Simulation summary

| compound | case | method | remark | IR intensity per cell summed over both in-plane directions [km/mol] |
|---|---|---|---|---|
| Q³ α-cristobalite SiO2(101) surface (4.9 SiOH nm⁻²) | band of the bend of OH bonded to Si (mixed with the Si-O stretch of OH bonded to Si; motion of the slab's own bonds; the 3rd highest in wavenumber of 3 such; 2 modes per cell) at the reacting site before the step Hf-O-H* + TiCl4 → Hf-O-TiCl3* + HCl (earlier: HfCl4 binds at O-H and loses Cl as HCl, then H2O replaces the grafted group's Cl with OH, releasing HCl (three times)), 1.6 nm² cell | GGA-PBEsol | not checked against measurements; rough, from few k-points | 250 |